A surface Al atom (bonded to 5 O; 3.2 Å below the surface's top heavy atom; one of 3 alike) of amorphous Al2O3 with 7.2 OH groups/nm² was studied in PBEsol ΔSCF on r2SCAN+rVV10 geometries (remark: one small patch, and a learned potential made the glass; the surface is metastable, as it has a lower form), where its XPS chemical shift of Al 2p3/2 from the substrate component equals 0.64 eV.